DFT results

Sc2Se (space group Pnma), (100) surface plane, 14.4 Å thick / HSE06 (remark: doubtful: it includes the strain energy of another functional's geometry) / surface energy γ 0.9 J/m2
ordered YGa1.5Al1.5 (space group R-3m), (10-11) surface plane, 10.4 Å thick / MACE-MPA-0 (machine-learned potential) / surface energy γ 1.0 J/m2
IrNi5 (space group Amm2), (010) surface plane, 3.8 Å thick / HSE06 (remark: doubtful: it includes the strain energy of another functional's geometry) / surface energy γ 2.0 J/m2
Cs2Sb (space group Pnma), (100) surface, 16.0 Å film / HSE06 (remark: doubtful: it includes the strain energy of another functional's geometry) / surface energy γ 0.2 J/m2
K2NiF4-type potassium tetrafluorocobaltate(II), (001) surface plane, 19.6 Å thick / PET-OMat-S (machine-learned potential) / surface energy γ 0.2 J/m2
Mg4ZrZn5 (space group P4/mmm), (110) surface plane, 4.5 Å thick / r2SCAN / surface energy γ 1.0 J/m2
SrScCuTe3 (space group Cmcm), (110) surface plane, 4.0 Å thick / WC (remark: doubtful: it includes the strain energy of another functional's geometry) / surface energy γ 0.7 J/m2
TiIr4Al5 (space group P4/mmm), (110) surface plane, 4.2 Å thick / MACE-MPA-0 (machine-learned potential) / surface energy γ 2.0 J/m2
SrSeO4 (strontium selenate) (space group I41/a), (001) surface plane, 6.1 Å thick / HSE03 (remark: doubtful: it includes the strain energy of another functional's geometry) / surface energy γ 0.4 J/m2
Ti2VC (space group P63/mmc), (11-20) surface plane, 4.4 Å thick / r2SCAN+rVV10 / surface energy γ 2.6 J/m2
NiGe4 (space group P4/nbm), (101) surface plane, 5.7 Å thick / HSE06 (remark: doubtful: it includes the strain energy of another functional's geometry) / surface energy γ 0.6 J/m2
MgNi2Al (space group Fm-3m), (110) surface, 6.2 Å film / PBEsol / surface energy γ 1.6 J/m2
SrLaCuSe3 (space group P21/m), (010) surface, 6.2 Å film / r2SCAN / surface energy γ 0.8 J/m2
Sc3SeS2 (space group Immm), (001) surface, 5.6 Å film / HSE06 (remark: doubtful: it includes the strain energy of another functional's geometry) / surface energy γ 1.2 J/m2
Pd2Al (space group Pnma), (001) surface plane, 15.6 Å thick / MEAM (force field) / surface energy γ 1.7 J/m2
HfZr2TiO8 (space group Imm2), (010) surface plane, 10.1 Å thick / LDA+U (remark: doubtful: it includes the strain energy of another functional's geometry) / surface energy γ 1.4 J/m2
CaZnAl (space group Imm2), (100) surface, 4.5 Å film / HSE06 (remark: doubtful: it includes the strain energy of another functional's geometry) / surface energy γ 1.0 J/m2
AgP3O8 (space group C2/m), (110) surface plane, 12.3 Å thick / mBEEF (remark: doubtful: it includes the strain energy of another functional's geometry) / surface energy γ 1.3 J/m2
CaMg2P2O8 (space group P-3), (10-11) surface plane, 11.5 Å thick / HISS (remark: doubtful: it includes the strain energy of another functional's geometry) / surface energy γ 0.6 J/m2
La2Fe2O3S2 (space group I4/mmm), (100) surface plane, 5.9 Å thick / SevenNet-0 (machine-learned potential) / surface energy γ 0.9 J/m2
Sc3IrO (space group R-3c), (10-10) surface, 5.3 Å film / r2SCAN / surface energy γ 1.4 J/m2
ordered Cd0.5Hg0.5S (space group P-4m2), (100) surface plane, 14.5 Å thick / LDA (remark: doubtful: it includes the strain energy of another functional's geometry) / surface energy γ 0.4 J/m2
Cd3Hg2SeTe4 (space group Imm2), (100) surface plane, 6.8 Å thick / MACE-MPA-0 (machine-learned potential) / surface energy γ 0.2 J/m2
WCuAl (space group P3112), (0001) surface plane, 8.5 Å thick / EAM (force field) / surface energy γ 1.5 J/m2